compound  space group  case  functional  remark  result
wurtzite GaN  P63mc, #186  Sc_Ga–Ca_Ga complex, charge state -1  r2SCAN meta-GGA  -  Bader atomic charge at a single N site (distance to defect centre: 1.3 Å) -1.70 e; Bader atomic charge at a single N site (distance to defect centre: 2.1 Å) -1.69 e; mean QTAIM charge q(N) of 2 atoms 2.8 Å from the centre of the defect -1.67 e; Bader atomic charge at a single Ga site (distance to defect centre: 2.8 Å) 1.60 e; mean QTAIM charge q(N) of 2 atoms 3.2 Å from the centre of the defect -1.67 e; Bader atomic charge at a single N site (distance to defect centre: 3.7 Å) -1.67 e
Cl-transfer step from adsorbed SiCl2 to the Rh(100) surface, SiCl2* → SiCl* + Cl*  -  -  rev-vdW-DF2  this method missed its lab check; the saddle is mainly another motion than the bond's breaking  activation energy from the adsorbed reactant 0.19 eV; apparent activation barrier, referenced to the gas-phase reactant -3.41 eV
3C-GaP  -  Si_Ga–N_P complex, charge 0, spin 1/2, about Cs symmetry, nucleus: Si with 1 N at 1.83 Å and 3 P at 2.32 to 2.33 Å, part of the defect and with the most spin  PBEsol on HSE06 geometries  probably depends on the cell's size; the isotropic part lacks core polarization  ²⁹Si a_iso -226 MHz; anisotropic part b of the silicon-29 hyperfine interaction (where A∥ = a + 2b) -2.76 MHz
Mo  Im-3m, #229  randomly distributed Pd_Mo substitutional defects, 12.0 defects per 100 lattice sites  DFT (PBEsol)  -  typical spacing from one palladium atom to the closest other palladium atom 2.95 Å; typical nearest-neighbor distance from Pd to Mo 2.71 Å; typical spacing from one molybdenum atom to the closest other molybdenum atom 2.64 Å
niobium boride NbB2  P6/mmm, #191  Pt diffusion by exchange with a vacancy, Nb-site substitutional–vacancy pair, vacancy also on the Nb site  RPBE on r2SCAN geometries  not checked against measurements; activation energies built on it missed their lab check  in-plane migration barrier, (001) plane 4.86 eV; upper bound on the migration barrier for three-dimensional diffusion 7.39 eV; highest saddle-point energy for solute jumps, relative to the most stable solute–vacancy pair 0.51 eV
gallium interstitial close to the amorphous HfO2/amorphous InGaZn4O7 interface  -  1.0 Å into the amorphous InGaZn4O7 from interface 2, bonded to 5 O at charge +3, Fermi level at the VBM of amorphous InGaZn4O7, against α-Ga  r2SCAN meta-GGA  one site in one model; includes a wider rearrangement of the stack; the defect moves or rebonds away from this site; not converged with the cell's size; not checked against measurements  E^f (q = +3) -7.22 eV
amorphous phase of Hf2Si2O5N2  -  reaction Si-O + HBr → Si-Br + H-O of one molecule with one Si-O bond, at one 1.6 Å bond picked for a low transition state and for a low product, with the attacked Si bonded to 3 O and 1 N, and the leaving O to 1 Si and 1 Hf at an angle of 137° to the bond  r2SCAN on r2SCAN+rVV10 geometries  barely checked against measurements; a learned potential made the glass; probably about 0.2 eV too low, to judge by coupled cluster on molecules; the search is unsure in glasses with a metal; the highest of 2 saddles; the attacked bond doesn't fully break  transition-state energy relative to the gas-phase molecule and pristine glass 1.26 eV
α-cristobalite SiO2(101) with 4.9 single silanols per nm²  -  band of the symmetric Si-C stretch of CH3 bonded to Si (mixed with the symmetric Si-O stretch of O bonded to two Si; one mode per cell) at the reacting site before the step O-SiMe3* + SiH2Cl2 → O-SiH2Cl* + SiMe3Cl (earlier: SiMe3(NMe2) binds at O-H and loses NMe2 as HNMe2), 1.6 nm² cell  DFT (PBEsol)  such values missed their lab check in r2SCAN+rVV10; less sure, as it couples to atoms that were held  harmonic vibrational frequency 586 1/cm
a-InGaZnO (In:Ga:Zn = 1:2:1)  -  O atom (bonded to 2 In and 1 Ga; 2.56 Å from the defect) at an O vacancy holding one H (charge -1; as H on metal; the missing O was bonded to 2 In and 1 Ga; nearest metals Zn at 1.6 Å, Ga at 1.7 Å, In at 2.3 Å, In at 2.5 Å and In at 3.7 Å)  r2SCAN meta-GGA  not checked against measurements; a learned potential made the glass; metals trap two of the electrons, and in HSE06 such forms are almost never as stable as charge +1; without the cell's charged background, about 0.2 eV higher per unit of positive charge; with the core hole its sign may differ  O 1s XPS binding energy shift (initial-state approximation) referenced to the mean of all O sites in the defect-free film -0.12 eV; initial-state O 1s core-level binding energy shift relative to the same atom in the defect-free structure 0.18 eV
hexagonal La2O3  P-3m1, #164  Co_La, charge +2, spin 3, about Cs symmetry, nucleus: Co with 4 O at 1.79 to 1.84 Å, part of the defect and with the most spin  HSE06 hybrid DFT  a lower, rearranged state exists  N↑ − N↓ in the atom's Voronoi cell 3.240 electrons; local s-channel spin population (PAW-sphere projection) -0.010 electrons; atomic p spin population ρ_p (PAW sphere) 0.069 electrons; integrated d spin density inside the atomic PAW sphere 3.133 electrons
gaseous Zr(OiPr)  -  name: isopropoxozirconium  G0W0@ωB97X-D3(BJ)//ωB97X-D3(BJ)  not checked against measurements  IE of occupied level 7, numbered from the top with degenerate levels merged 14.1 eV; IE of occupied level 8, numbered from the top with degenerate levels merged 15.2 eV; IE of occupied level 9, numbered from the top with degenerate levels merged 15.8 eV; IE of occupied level 10, numbered from the top with degenerate levels merged 16.6 eV; IE of occupied level 11, numbered from the top with degenerate levels merged 19.6 eV; IE of occupied level 12, numbered from the top with degenerate levels merged 22.8 eV
pristine monoclinic HfO2(001)  -  surface Hf atom (bonded to 5 O, and to N of the adsorbate; 0.9 Å below the adsorbate-free surface's top heavy atom) beside intact adsorbed N2O, areal coverage of 0.95 per square nanometer  r2SCAN ΔSCF on r2SCAN+rVV10 geometries  its lab check passed, but had no case like this; the surface is metastable, as it has a lower form; less sure for a transition metal in a compound  XPS chemical shift of Hf 4f7/2 from the substrate component 0.31 eV; initial-state contribution to the Hf 4f7/2 core-level shift relative to the substrate peak 0.09 eV; Hf 4f7/2 XPS shift due to final-state effects, measured from the substrate's own peak 0.22 eV
amorphous Ga-Zn mixed oxide with a molar Ga-to-Zn ratio of 1:2  -  O atom (bonded to 1 Ga and 3 Zn; 2.93 Å from the defect) at an O vacancy holding two H (charge +2; as one H on metal and a hydroxyl; the missing O was bonded to 1 Ga and 3 Zn; nearest metals Zn at 1.7 Å, Zn at 2.0 Å, Zn at 2.9 Å, Ga at 3.0 Å and Zn at 3.1 Å)  HSE06 on r2SCAN geometries  such values missed their lab check; a learned potential made the glass; includes a lasting rearrangement of the glass; the sign means little, as η is near 1  ¹⁷O quadrupole coupling C_Q (eQV_zz/h) 3.92 MHz
amorphous In-Ga-Zn oxide (In:Ga:Zn = 10:1:1)  -  O atom (bonded to 1 In and 3 Zn; 3.45 Å from the defect) at an O vacancy holding one H (charge +1; as H on metal; the missing O was bonded to 3 In and 1 Zn; nearest metals In at 2.2 Å, In at 2.3 Å, Zn at 2.7 Å, In at 2.7 Å and Zn at 3.6 Å)  r2SCAN meta-GGA  not checked against measurements; a learned potential made the glass; without the cell's charged background, about 0.2 eV higher per unit of positive charge; with the core hole its sign may differ  O 1s XPS binding energy shift (initial-state approximation) referenced to the mean of all O sites in the defect-free film -0.07 eV; initial-state O 1s core-level binding energy shift relative to the same atom in the defect-free structure 0.04 eV
vanadium aluminum carbide V2AlC  P63/mmc, #194  Pd diffusion by exchange with a vacancy, Al-site substitutional–vacancy pair, vacancy also on the Al site  PBEsol on r2SCAN geometries  the same calculation in r2SCAN missed its lab check  activation energy of diffusion at a fixed vacancy concentration 1.02 eV
amorphous Ga-Zn mixed oxide with a molar Ga-to-Zn ratio of 1:1  -  O atom (bonded to 1 Ga and 3 Zn; 3.30 Å from the defect) at an O vacancy holding one H (charge -1; as H on metal; the missing O was bonded to 1 Ga and 2 Zn; nearest metals Zn at 1.5 Å, Zn at 2.1 Å, Ga at 2.7 Å, Ga at 2.9 Å and Ga at 3.4 Å)  LAK on r2SCAN geometries  such values missed their lab check; a learned potential made the glass; metals trap two of the electrons  ¹⁷O quadrupole coupling C_Q (eQV_zz/h) -3.20 MHz
homogeneous gas reaction in which AlH(CH3)2 and GeH4 swap ligands to yield AlH2(CH3) and GeH3CH3  -  -  ωB97X-D3(BJ)  -  singlet TS entropy relative to isolated reactants (T = 298 K, p = 1 bar) -158.5 J/(mol K); zero-point vibrational energy contribution to the enthalpy of activation from separated reactants along the singlet path 11.8 kJ/mol
V_O in amorphous In-Sn-O (In:Sn = 9:1 at. ratio)  -  -  HSE06 hybrid DFT  a learned potential made the glass; not checked against measurements; the RPA puts such levels lower in energy; some of its traps are shallow in r2SCAN, and may ionise in a larger cell; leaves out sites that trap nothing; at some sites another trap is over 1 eV lower  standard deviation of the (+2/0) charge transition level over sites 0.49 eV; std. dev. of ε(+2/0) across sites, each charge state taken after any hop to lower energy 0.44 eV; σ of ε(+2/0) over sites, both charges on the same site 0.45 eV
Al(CH3)2Cl on the Al-terminated (100) surface of RuAl precovered with 13.0 F/nm²  -  surface cell area 1.07 nm²  RPBE//rev-vdW-DF2  the same calculation in rev-vdW-DF2 missed its lab check on clean surfaces; the surface itself rearranges; the layer rearranges into a higher form than its reference, and a lower one may exist; an adsorbed state may be short-lived; it binds differently on the clean surface  change in E_ads with respect to the pristine surface (positive = less strongly bound) 0.62 eV
•Si≡(Ge,O,Si) dangling bond near the interface of the HfO2/SiO2/Si0.5Ge0.5(001) stack with the Si0.5Ge0.5 strained to Si  -  0.7 Å into the Si0.5Ge0.5 from interface 1, the upper (001) face of Si0.5Ge0.5 against SiO2, total charge 0, reaction: Si-H → H in one of that atom's back bonds  HSE06 hybrid DFT  one path at one site in one model; the end is hardly a minimum; this method missed its lab check  reverse barrier 0.03 eV; reaction energy 2.17 eV
wurtzite AlN  P63mc, #186  Pb_Al, charge state -1  r2SCAN + T-matrix  not checked against measurements; the defect's scattering is probably a little low; a charged defect's resonance can depend on the cell's size  lowest resonance frequency of phonon scattering from scattering phase shifts, sharp and broad resonances alike 2.2 THz
gaseous Cr(CO)5(NCMe)  -  name: (acetonitrile)pentacarbonylchromium  binary-encounter-Bethe (BEB) theory on Hartree-Fock orbitals with an ωB97M-V threshold  not checked against measurements; its ionization threshold is unsure  electron-impact ionisation rate coefficient for Maxwellian electrons at kT = 2 eV 9.9e-16 m³/s; electron-impact ionisation rate coefficient for Maxwellian electrons at kT = 3 eV 5.1e-15 m³/s; electron-impact ionisation rate coefficient for Maxwellian electrons at kT = 5 eV 2.6e-14 m³/s; electron-impact ionisation rate coefficient for Maxwellian electrons at kT = 10 eV 1.3e-13 m³/s
clean Ru(10-10)  -  ordered monolayer of the thiol C4H10S (R-SH → RS* + ½ H2, R = butyl), grafting density 3.49 molecules/nm², 2 per simulation cell  optB88-vdW on rev-vdW-DF2 geometries  not checked against measurements; noisy by about 0.05 eV  bare-substrate work function 5.04 eV
clean W(110)  -  C atom (bonded to 2 H and 2 C) of intact adsorbed butanal, areal coverage of 0.88 per square nanometer  r2SCAN+rVV10  -  minimum bond distance r_min(C–H) 1.09 Å; d_max(C–H) 1.10 Å; min. C-C bond distance 1.52 Å; longest C-C bond distance 1.53 Å; height relative to the topmost heavy atom of the surface before adsorption 3.6 Å
amorphous Ga-Zn mixed oxide with a molar Ga-to-Zn ratio of 2:1  -  Zn atom (bonded to 4 O; to 3 O without the defect; 3.70 Å from the defect) at an O vacancy holding one H (charge -1; as H on metal; the missing O was bonded to 2 Ga and 1 Zn; nearest metals Ga at 1.8 Å, Ga at 1.9 Å, Ga at 3.1 Å, Ga at 3.1 Å and Zn at 3.3 Å)  LAK on r2SCAN geometries  such values missed their lab check; a learned potential made the glass; metals trap two of the electrons  ⁶⁷Zn quadrupolar coupling constant C_Q 8.7 MHz
homogeneous gas reaction in which ScBr3 and SiCl4 swap ligands to yield ScBr2Cl and SiBrCl3  -  -  PBE0-D3(BJ)//ωB97X-D3(BJ)  not checked against measurements  ΔH‡(298 K) relative to separated reactants on the singlet surface 34.9 kJ/mol
tungsten carbide WC  P-6m2, #187  WC-type phase, compressed in the [0001] direction under uniaxial stress conditions  r2SCAN meta-GGA  -  Young's modulus E in the linear elastic regime 936 GPa
amorphous In-Ga mixed oxide with a molar In-to-Ga ratio of 1:5  -  Ga atom (bonded to 4 O and 1 H; to 5 O without the defect; 1.78 Å from the defect) at an O vacancy holding one H (charge +1; as H on metal; the missing O was bonded to 3 Ga; nearest metals Ga at 1.7 Å, Ga at 2.1 Å, Ga at 2.2 Å, Ga at 3.4 Å and Ga at 3.6 Å)  HSE06 on r2SCAN geometries  such values missed their lab check; a learned potential made the glass; the structure isn't a minimum in HSE06; the sign means little, as η is near 1  ⁷¹Ga quadrupolar coupling constant C_Q 31.9 MHz
an extra Re atom in amorphous NbN  -  relaxed from the largest voids, mean over sites  PBEsol on r2SCAN geometries  not checked against measurements; a learned potential made the glass; the glass settled further at some sites  solution energy relative to bulk Re 1.28 eV
splitting of surface-bound NH3 into surface-bound NH2 and H on the Al/Ni-terminated (110) face of NiAl already carrying 6.4 NH adsorbates per square nanometer  -  surface cell area 0.94 nm²  harmonic transition-state theory on RPBE//rev-vdW-DF2  the surface itself rearranges  log10 of the forward rate constant in s⁻¹ at 200 °C 2.9; log10 of the forward rate constant in s⁻¹ at 300 °C 4.6; log10 of the forward rate constant in s⁻¹ at 400 °C 5.8
Ga2O3 (amorphous)  -  Ga atom (bonded to 5 O and 1 H; to 4 O without the defect; 1.80 Å from the defect) at interstitial H (charge -1; as H on metal; nearest metals Ga at 1.7 Å, Ga at 1.8 Å, Ga at 2.6 Å, Ga at 2.9 Å and Ga at 3.2 Å)  r2SCAN meta-GGA  not checked against measurements; a learned potential made the glass; usually not the lowest form at this charge; without the cell's charged background, about 0.2 eV higher per unit of positive charge; with the core hole its sign may differ  Ga 1s XPS binding energy shift (initial-state approximation) referenced to the mean of all Ga sites in the defect-free film -0.34 eV; initial-state Ga 1s core-level binding energy shift relative to the same atom in the defect-free structure -0.48 eV
SiH2I2(ads) → SiH2I(ads) + I(ads) on MoSi2(112) (tetragonal, Si termination, F precoverage 14.5 nm⁻²)  -  surface cell area 1.24 nm²  harmonic transition-state theory on rev-vdW-DF2  this method missed its lab check on clean surfaces' barriers; the layer has a lower arrangement that the search missed; the surface itself rearranges; the layer rearranges into a higher form than its reference, and a lower one may exist; may include a further rebuilding of the surface; only an estimate, as no saddle converged  log10 γ (reaction probability per gas-phase collision with the surface, no blocking by the layer, 300 °C) -42.4